DFT results

HSE06 hybrid DFT predicts that FePd4CoPt3 in Cm (remark: doubtful: it includes the strain energy of another functional's geometry) has an excess enthalpy over a mechanical mixture of C2/m FePd4Pt4 and C2/m FePd4Co4 of -59.72 meV atom⁻¹.